Calculations on vanadium oxytrifluoride (P21/c) with r2SCAN+rVV10 yield a V–O nearest-neighbor distance of 1.55 Å and a V–F nearest-neighbor distance of 1.72 Å.